Computed values

With GLLB-SC, we obtain for GeN8Sn5 in No. 166 an effective mass of electrons of 0.12 m_0.

Calculations on Lu2S3 in No. 62 (+2% uniaxial strain along [001], other dimensions held) with r²SCAN yield an effective mass of electrons of 0.45 m_0.

Calculations on AlO8RbSe2 in No. 164 with HSE06 yield an effective mass of electrons of 0.48 m_0.

Calculations on BiGaO2S in No. 99 with r²SCAN yield an effective mass of electrons of 0.31 m_0.

Calculations on CdSr4O5 in C2/m with r²SCAN yield an effective mass of electrons of 0.40 m_0.

Calculations on LiCdAlTe3 in Cm with HSE06 yield an effective mass of electrons of 0.20 m_0.

Calculations on C30H20 in No. 2 (at 1 GPa) with HISS (remark: doubtful) yield an effective mass of electrons of 2.72 m_0.

Calculations on orthorhombic MgN2Si in No. 33 with TASK yield an effective mass of electrons of 0.38 m_0.